DFT results

MACE-MPA-0 (machine-learned potential) predicts that Al₃O₆Sc (space group R3) ([0001] axis strained by +3.6%, remaining dimensions unchanged) has a lowest ω_opt(Γ) (< 0 if imaginary) of 212.6 cm^-1.
DFT-PBE gives Li2AgSb (space group Cmcm) a lowest ω_opt(Γ) (< 0 if imaginary) of 29.23 cm^-1.
DFT-PBEsol predicts that NbTa (space group Cmmm) (lattice parameters set to TaMo values) has a lowest ω_opt(Γ) (< 0 if imaginary) of 125.7 cm^-1.
PBE+D3(BJ) gives Ga₄SSeTe₂ (space group P3m1) a lowest ω_opt(Γ) (< 0 if imaginary) of 22.36 cm^-1.
PET-OMat-S (machine-learned potential) predicts that C₆NbTa₂W₃ (space group Cm) has a lowest ω_opt(Γ) (< 0 if imaginary) of 121.3 cm^-1.
PET-MAD-S 1.6+D3(BJ) (machine-learned potential) predicts that B6Sb (space group R-3m) has a lowest ω_opt(Γ) (< 0 if imaginary) of 179.3 cm^-1.
DFT-PBE predicts that Al₃Ga₂InP₆ (space group P31m) has a lowest ω_opt(Γ) (< 0 if imaginary) of 83.82 cm^-1, a one-third of the trace of the high-frequency dielectric tensor of 9.301 and a n_∞ (orientational average) of 3.050.
PET-OMAD-S (machine-learned potential) predicts that Al₂Cu₄Pt (space group R3m) has a lowest ω_opt(Γ) (< 0 if imaginary) of 50.72 cm^-1.
DFT-PBEsol gives beta-Ge₃N₄ ((0001)-plane biaxial strain: -3.6%) a lowest ω_opt(Γ) (< 0 if imaginary) of 80.52 cm^-1 and a one-third of the trace of the high-frequency dielectric tensor of 5.090.
MACE-MPA-0 (machine-learned potential) gives YAlO3 (space group R3) a lowest ω_opt(Γ) (< 0 if imaginary) of 153.5 cm^-1.
PBE+D3(BJ) gives AsCd₂Cl (space group P3m1) (pressurized to 6 GPa) a lowest ω_opt(Γ) (< 0 if imaginary) of -25.37 cm^-1.
PBE+D3(BJ) gives romarchite (OSn) ((001)-plane biaxial strain: -1.5%) a lowest ω_opt(Γ) (< 0 if imaginary) of 113.5 cm^-1.
PET-OMat-S (machine-learned potential) predicts that COTiZn (space group R3m) has a lowest ω_opt(Γ) (< 0 if imaginary) of 135.1 cm^-1.
vdW-DF-cx predicts that beta-N₄Si₃ has a lowest ω_opt(Γ) (< 0 if imaginary) of 169.0 cm^-1.
PET-MAD-S 1.6+D3(BJ) (machine-learned potential) predicts that HfTiS4 (space group P-3m1) (+2.4% uniaxial strain along [0001]) has a lowest ω_opt(Γ) (< 0 if imaginary) of 32.38 cm^-1.
PET-OMat-S (machine-learned potential) predicts that half-Heusler HfNiSi ((001)-plane biaxial strain: -1.5%) has a lowest ω_opt(Γ) (< 0 if imaginary) of 245.8 cm^-1.
DFT (LDA) predicts that AuCu3-type Ga₃Sc has a lowest ω_opt(Γ) (< 0 if imaginary) of 138.0 cm^-1.
DFT-PBEsol gives Ga₂InN₆Sc₃ (space group P3m1) ((0001)-plane biaxial strain: -2.4%) a lowest ω_opt(Γ) (< 0 if imaginary) of 78.12 cm^-1, a one-third of the trace of the high-frequency dielectric tensor of 9.507 and a n_∞ (orientational average) of 3.083.
PET-OMat-S (machine-learned potential) predicts that Mo₂N₃Zr (space group P6₃22) has a lowest ω_opt(Γ) (< 0 if imaginary) of 128.3 cm^-1.
PET-OMat-S (machine-learned potential) predicts that TaNb5C5 (space group Cm) has a lowest ω_opt(Γ) (< 0 if imaginary) of 148.7 cm^-1.
MACE-MPA-0+D3(BJ) (machine-learned potential) gives AgInO₆P₂ (space group C2) a lowest ω_opt(Γ) (< 0 if imaginary) of -56.95 cm^-1.
MACE-MPA-0 (machine-learned potential) predicts that marcasite-type RuSb2 (space group Pnnm) has a lowest ω_opt(Γ) (< 0 if imaginary) of 89.27 cm^-1.
PBE+D3(BJ) predicts that Ga₄SSe₃ (space group P3m1) has a lowest ω_opt(Γ) (< 0 if imaginary) of 24.55 cm^-1.
MACE-MPA-0 (machine-learned potential) gives AsBiGaSb (space group R3m) a lowest ω_opt(Γ) (< 0 if imaginary) of 42.83 cm^-1.